Simulation summary

| Formula | Symmetry | System | Functional | Remark | Calculated bandgap energy [eV] | experiment |
|---|---|---|---|---|---|---|
| AlTlSe2 | I4/mcm | - | HSE06+D3 | - | 0.8 | - |
| BiBa2I | R-3m | - | HSE06 | - | 1.4 | - |
| Li3Cu2In5O10 | R-3m | - | HSE06 | - | 1.8 | - |
| HfNF | Pbcm | - | HSE06 | - | 3.2 | - |
| As2Se3 | R-3m | - | HSE06 | - | 0.9 | As2Se3 (amorphous): optical gap = 1.8 eV (300 K, optical absorption) |
| Ge3As2S3 | Pmn21 | start: r²SCAN | GW (G0W0@r2SCAN) | - | 1.2 | - |
| Sn5O10P2 | C2 | - | HSE06 | - | 2.5 | - |
| H3OPbI3 | R3 | - | r2SCAN | - | 3.3 | - |
| Cd3Rb2O4 | C2/c | - | HSE06 | - | 2.1 | - |
| TaCsCl6 | R-3 | - | r2SCAN+rVV10 | - | 3.1 | - |
| SmTlO2 | R-3m | - | HSE06 | 4f levels left out | 2.5 | - |
| RhZr4As | I422 | - | r2SCAN | - | 0.0 | - |